Calculated properties

Compound  Symmetry  System  Theory  Remark  Result  experiment
Ta4AsBr  P4mm  -  DFT-LDA  -  density of electronic states g(E) within roughly 0.2 eV on either side of the Fermi level 0.681 states/eV per atom  -
GeBi2STe3  -  2D slab, +1.5% uniaxial strain in its plane, at right angles to a shortest lattice vector  HSE06 hybrid DFT  -  theoretical E_gap 0.45 eV  -
CuPt  Cmmm  -  r2SCAN meta-GGA  doubtful: it includes the strain energy of another functional's geometry  E_f -0.10 eV per atom  -
ZrPbSrBaO6  F-43m  -  DFT (PBEsol)  -  electron effective mass m* 0.37 m_e  -
HfTi5N6  P-1  +2.4% biaxial strain in the (100) plane  r2SCAN meta-GGA  -  density of electronic states g(E) within roughly 0.4 eV on either side of the Fermi level 0.402 states/eV per atom; total energy per atom referenced to zero strain 21.10 meV atom⁻¹; mean in-plane normal stress in the tension-positive convention 13.29 GPa  -
ordered Hf0.25Zr0.75O2  I-42m  +1.5% biaxial strain in the (110) plane, other dimensions held  DFT (PBEsol)  -  average distance from each atom to its closest neighbor 2.067 angstrom; d_min(Zr–first shell) 2.066 angstrom; d_max from Zr to its first coordination shell 2.084 angstrom  -
PtSe2  -  2D slab, +2.4% uniaxial strain in its plane, at right angles to a shortest lattice vector, other dimensions held  HSE06 hybrid DFT  -  electron affinity (EA) 4.27 eV  -
zincblende ZnO  -  -  DFT (PBEsol)  -  E_f -1.48 eV per atom  ZnO (zincite, P63mc): formation enthalpy = -348 kJ/mol (298 K)
BaCa3O4  C2/m  -  revTPSS  -  directionally averaged hole effective mass (harmonic mean) 0.931 m_e  -
ordered Cd0.5Zn0.5O  P3m1  +1% biaxial strain in the (0001) plane  DFT (PBE)  -  lowest optical phonon frequency at Γ (imaginary shown as negative) 70.77 cm^-1  -
WCaBa2S6  I4/m  +3% biaxial strain in the (100) plane, other dimensions held  DFT (PBEsol)  doubtful: the gap is so narrow that the bands may be inverted  electron effective mass m* 0.43 m_e  -
Ni2Ir4Fe3Si3  P-3m1  -  AM05  doubtful: it includes the strain energy of another functional's geometry  E_f -0.31 eV per atom  -